Simulation summary

diamond cubic Si in Fd-3m, no. 227, substitutional Te impurity (Te_{Si}), charge +1, spin 1/2, about Td symmetry, nucleus: Si with 4 Si at 2.36 Å, 4.49 Å from the atom with the most spin, mean of 6 alike
functional: DD-PBE0 on HSE06 geometries
remark: probably depends on the cell's size; sensitive to the k-mesh
net spin on the atom (in its Voronoi cell): 0.002 electrons